Simulation summary

Compound	Symmetry	Case	Method	Remark	Result	measured
SiGeCO$_{6}$	P2	-	DFT-PBEsol	-	effective mass of electrons 0.67 m_e	-
ordered In$_{0.8}$Ga$_{0.2}$As	Imm2	-	DFT-PBE	doubtful: it includes the strain energy of another functional's geometry	heat of formation -0.2 eV atom⁻¹	-
Hf2Zr2C3N	R-3m	neutral C interstitial, 32-atom cell, from the pure elements	DFT-PBEsol	-	defect formation energy 4.4 eV	-
TaW$_{2}$MoN$_{4}$	P-3m1	vanadium on the Ta site, 1/4 substitution	rVV10	-	density of states N(E) averaged over approximately E$_{F}$ ± 0.4 eV 0.443 states/eV per atom	-
Te$_{3}$SeO$_{12}$	P-1	-	DFT-PBE	-	mean Se–neighbor distance (6 nearest neighbors) 1.857 angstrom	-
low cristobalite (SiO$_{2}$)	-	(100)-oriented surface, film thickness 7.5 Å	PBE+D3(BJ)	-	ionization potential 8.0 eV	SiO2 (amorphous): ionisation energy 9.4 eV
B20 NiSi	P213	(110) surface, 9.6 Å film	DFT-PBE	-	mean nearest-neighbour distance 2.318 angstrom; height difference between the highest and lowest nuclei in the film 9.123 angstrom; shortest interatomic contact 2.271 angstrom	-
B20 CoSi(001) surface	-	film thickness 11.0 Å	WC	doubtful: it includes the strain energy of another functional's geometry	γ$_{surf}$ 2.4 J m-2	-
ordered Cd$_{0.5}$Hg$_{0.5}$Se$_{0.5}$Te$_{0.5}$	R3m	$\mathrm{Al_{Cd}}$, 1/7 substitution	DFT-PBEsol	-	a-axis lattice constant 4.471 angstrom; c-axis length 21.74 angstrom; average nearest-neighbor distance at the 4-coordinate dopant site 2.520 angstrom; volumetric strain based on volume per atom -0.242 %	-
1T-SnSSe	-	2D sheet, 3-layer stack	PBE+D3(BJ)	doubtful	conduction band minimum below the vacuum level 5.0 eV	-
antifluorite Mg$_{2}$Pb(110) surface	-	film thickness 14.7 Å	DFT-PBE	-	mean nearest-neighbour distance 2.967 angstrom; height difference between the highest and lowest nuclei in the film 12.73 angstrom; shortest interatomic contact 2.919 angstrom	-
BaHgO$_{2}$(11-20) surface	R-3m	film thickness 4.2 Å	HSE06@PBE	-	computed E$_{g}$^dir 4.346 eV	-